Within RPBE//r2SCAN+rVV10, a full inhibitor layer of (dimethylamino)trimethylsilane (bound by SiMe3(NMe2) → SiC5H14N* + ½ H2) on clean ruthenium (0001) surface (1.57 nm² cell, 1.9 molecules per nm²) (remark: r2SCAN+rVV10 missed its lab check on layers' densities and losses) is found to have a mean per-molecule reaction energy (ΔE) of 0.87 eV and a re-adsorption reaction energy of the least strongly bound molecule of 1.10 eV.
Within rev-vdW-DF2//r2SCAN+rVV10, a full inhibitor layer of methanesulfonic acid (bound by MeSO3H + OH* → CH3SO3* + H2O) on non-crystalline HfO2 with 6.7 surface OH groups per square nanometer (1.19 nm² cell, 4.2 molecules per nm²) (remark: r2SCAN+rVV10 missed its lab check on layers' densities and losses; one patch of a glass that a learned potential made) is found to have a mean per-molecule reaction energy (ΔE) of -0.82 eV and a re-adsorption reaction energy of the least strongly bound molecule of -0.19 eV.
A full inhibitor layer of aniline (bound by aniline → C6H6N* + ½ H2) on clean molybdenum (110) surface (1.54 nm² cell, 2.6 molecules per nm²) was studied in rev-vdW-DF2//r2SCAN+rVV10 (remark: r2SCAN+rVV10 missed its lab check on layers' densities and losses), where its mean per-molecule reaction energy (ΔE) equals -2.77 eV and its re-adsorption reaction energy of the least strongly bound molecule equals -2.52 eV.
Within r2SCAN+rVV10, a full inhibitor layer of (dimethylamino)dimethyl(octyl)silane (bound by SiMe2(nOct)(NMe2) → SiC12H28N* + ½ H2) on clean copper (111) surface (1.48 nm² cell, 1.3 molecules per nm²) (remark: this method missed its lab check on layers' densities and losses) is found to have a mean per-molecule reaction energy (ΔE) of -1.00 eV and a re-adsorption reaction energy of the least strongly bound molecule of -0.95 eV.
Within optB88-vdW//r2SCAN+rVV10, a full inhibitor layer of butanal (bound by butanal → C4H7O* + ½ H2) on clean (100) surface of TiN (1.78 nm² cell, 5.6 molecules per nm²) (remark: r2SCAN+rVV10 missed its lab check on layers' densities and losses) is found to have a mean per-molecule reaction energy (ΔE) of -1.36 eV and a re-adsorption reaction energy of the least strongly bound molecule of -1.04 eV.
A full inhibitor layer of pyrrole (bound by pyrrole + OH* → C4H4N* + H2O) on amorphous SiO2 with 4.1 OH per nm² (1.45 nm² cell, 2.8 molecules per nm²) was studied in optB88-vdW//r2SCAN+rVV10 (remark: r2SCAN+rVV10 missed its lab check on layers' densities and losses; one patch of a glass that a learned potential made; the full layer is unfavourable at 200 °C and 100 Pa; the slab has a lower form; this layer may not form), where its mean per-molecule reaction energy (ΔE) equals 0.41 eV and its re-adsorption reaction energy of the least strongly bound molecule equals 0.61 eV.
Within ωB97M-V//r2SCAN+rVV10, a full inhibitor layer of hexamethyldisilazane (bound by SiMe3(NHSiMe3) + H* → SiC3H9* + SiC3H11N) on non-crystalline Al2O3 with 7.2 surface OH groups per square nanometer (1.11 nm² cell, 2.7 molecules per nm²) (remark: r2SCAN+rVV10 missed its lab check on layers' densities and losses; one patch of a glass that a learned potential made; the slab has a lower form; this layer may not form) is found to have a mean per-molecule reaction energy (ΔE) of -0.93 eV and a re-adsorption reaction energy of the least strongly bound molecule of -0.88 eV.